r2SCAN predicts that blue gold (AuIn$_2$) has an average DOS within approximately ±0.2 eV of the Fermi level of 0.328 states/eV per atom and a ⟨v$_F$⟩ of 12.17 10⁵ m/s.
vdW-DF2 gives D022 tantalum trialuminide an average DOS within approximately ±0.2 eV of the Fermi level of 0.146 states/eV per atom.
PBEsol predicts that ZrTiN2 (R-3m) has an average DOS within approximately ±0.2 eV of the Fermi level of 0.388 states/eV per atom, a ⟨v$_F$⟩ of 6.860 10⁵ m/s, a Voigt–Reuss–Hill shear modulus of 170.2 GPa, a Young's modulus (Voigt–Reuss–Hill average) of 423.5 GPa, an elastic stiffness constant C$_{11}$ of 480.2 GPa and an elastic stiffness constant C$_{12}$ of 143.4 GPa.
PBE gives fluorite-type AuGa$_2$ (+1.5% [001] uniaxial strain) an average DOS within approximately ±0.2 eV of the Fermi level of 0.329 states/eV per atom, a ⟨v$_F$⟩ of 11.07 10⁵ m/s, an E$_{strain}$ of 0.385 meV atom⁻¹ and a tension-positive uniaxial stress of 0.468 GPa.
optB88-vdW gives rocksalt titanium monocarbide (Fm$\bar{3}$m) an average DOS within approximately ±0.2 eV of the Fermi level of 0.146 states/eV per atom.
revPBE predicts that rock-salt ZrN (Fm-3m) has an average DOS within approximately ±0.2 eV of the Fermi level of 0.327 states/eV per atom and a ⟨v$_F$⟩ of 10.31 10⁵ m/s.
r2SCAN gives WTiC2 (P-4m2) (on the lattice of WSiC2) an average DOS within approximately ±0.2 eV of the Fermi level of 0.374 states/eV per atom, a ⟨v$_F$⟩ of 5.593 10⁵ m/s, an unscreened plasma energy averaged over polarisation directions of 5.319 eV, a basal-plane Drude plasma energy ħω_p of 5.875 eV, a ħω_p,c of 3.980 eV and a mean ρ$_0$ × λ over crystal directions of 10.41 10⁻¹⁶ Ω m².
PBEsol predicts that Mo$_3$Ag (Pm$\bar{3}$m) has an average DOS within approximately ±0.2 eV of the Fermi level of 0.605 states/eV per atom, a ⟨v$_F$⟩ of 6.326 10⁵ m/s, a Voigt–Reuss–Hill shear modulus of 97.85 GPa, a Young's modulus (Voigt–Reuss–Hill average) of 259.1 GPa, an elastic stiffness constant C$_{11}$ of 304.4 GPa and an elastic stiffness constant C$_{12}$ of 215.2 GPa.